Simulation summary

Formula & System & Method & Remark & Result \\
\hline
Si(100) 2×1 with both atoms of every dimer bearing one F & etch step (*Ge)(*Si)(*SiF)SiF + F2(g) → (*Ge)(*Si)SiF2 + *SiF2 (F2 breaking the Si-Si dimer bond; Ge in place of one of the site's Si neighbours), 1.18 nm² surface cell & RPBE//r2SCAN+rVV10 & not checked against measurements & reaction energy (from the separated reactants to the product) -7.26 eV \\
reaction Cu(hfac)2* → Cu(hfac)* + hfac* on Cu(111) & hfac: hexafluoroacetylacetonate & RPBE//rev-vdW-DF2 & this method puts whole depositions too far uphill & reaction energy (each species adsorbed separately) -0.17 eV \\
elementary step SiFI3* + * → SiFI2* + I* on CoSi2(111) with Si termination & - & RPBE//rev-vdW-DF2 & not checked against measurements & reaction energy (each species adsorbed separately) -1.05 eV \\
Cl-terminated α-cristobalite SiO$_{2}$(101) (4.9 Cl/nm²) & reaction Mo(CO)6 → Mo(CO)5* + CO, 1.63 nm² supercell & optB88-vdW//r2SCAN+rVV10 & not checked against measurements & reaction energy (from the separated reactants to the adsorbed products) 0.65 eV; reaction energy (from the separated reactants to the separated products) 0.87 eV; desorption energy of the gaseous product 0.22 eV \\
dissociation of adsorbed CHCH$_{2}$CHC into adsorbed CCH$_{2}$CHC and H on Rh(211) & - & optB88-vdW//rev-vdW-DF2 & not checked against measurements & reaction energy (each species adsorbed separately) -0.29 eV \\
reaction Mo((CH3)3CN)* + O* → Mo(CH3C(CH2)(CH3)N)* + OH* on Mo(110) & - & rev-vdW-DF2 & this method puts whole depositions too far uphill; a bond is so stretched that an adsorbate may be little more than its pieces; a ligand is bound by another atom than usual & reaction energy (each species adsorbed separately) 0.93 eV \\
SiBrI$_{2}$_ads → SiI$_{2}$_ads + Br_ads on silicon-terminated TiSi$_{2}$(111) with the C54 structure & - & optB88-vdW//rev-vdW-DF2 & not checked against measurements & reaction energy (each species adsorbed separately) -0.03 eV \\
TaF$_{2}$* → TaF* + F* on the Si-terminated TaSi$_{2}$(10$\bar{1}$2) surface & - & rev-vdW-DF2 & this method puts whole depositions too far uphill & reaction energy (each species adsorbed separately) -0.11 eV \\
CH$_{2}$C(CH)CH$_{2}$* → CH$_{2}$C(C)CH$_{2}$* + H* on the Al-terminated RuAl(100) surface & - & optB88-vdW//rev-vdW-DF2 & not checked against measurements & reaction energy (each species adsorbed separately) 0.44 eV \\
reaction Ir(EtCp)(chd)* + O* → Ir(EtCp)* + cyclo[CH(O)CHCH2CH2CHCH]* on Ir(211) & chd: 1,3-cyclohexadiene & r2SCAN+rVV10//rev-vdW-DF2 & this method puts whole depositions too far uphill & reaction energy (each species adsorbed separately) -0.04 eV \\
CH$_{3}$C(CH$_{2}$)NCCHN_ad → CH$_{2}$C(CH$_{2}$)NCCHN_ad + H_ad on δ-Ni$_{2}$Si (100) (Ni-terminated, axes b < a < c) & - & r2SCAN+rVV10//rev-vdW-DF2 & not checked against measurements & reaction energy (each species adsorbed separately) 0.22 eV \\
clean Ru(0001) surface & reaction Ru(EtCp)(NC4H4) → Ru(EtCp)* + NC4H4* (Ru(EtCp)(NC4H4) = (ethylcyclopentadienyl)(pyrrolyl)ruthenium), 1.01 nm² supercell & r2SCAN+rVV10 & not checked against measurements & reaction energy (from the separated reactants to the adsorbed products) -3.98 eV \\